Calculations on a neutral native magnesium interstitial (Mg$_\text{i}$) in ordered Mg$_{0.2}$Cd$_{0.2}$Zn$_{0.6}$O [Cm] (30 atoms per supercell, pure elements as reference) with hybrid DFT (HSE06) (remark: doubtful: it includes the strain energy of another functional's geometry) yield an energy of formation of 0.87 eV. With HSE06+D3(BJ), we obtain for neutral antisite aluminum on the gallium sublattice (AlGa) (site 4 of 7) in ordered Ga$_{0.875}$Al$_{0.125}$Se$_{0.875}$S$_{0.125}$ [P3m1] (48-atom simulation cell) a theoretical widest band gap in the vicinity of the Fermi level of 1.730 eV and a theoretical gap between the highest occupied and lowest unoccupied levels of 1.730 eV. Calculations on a film with its surfaces parallel to the (010) planes of CaO$_{3}$ (thickness ~9 Å, Se replacing the outermost O atoms) with v2-sregTM yield an electron affinity of 4.12 eV. Calculations on neutral antisite arsenic on the phosphorus sublattice (AsP) (next to 3 Al and 1 In) in ordered In$_{0.625}$Al$_{0.375}$P$_{0.375}$As$_{0.625}$ [Pm] (32-atom simulation cell) with hybrid DFT (HSE06) yield a mean outward relaxation of the nearest neighbours around the defect of 0.054 angstrom and a maximum host-atom displacement of 0.072 angstrom.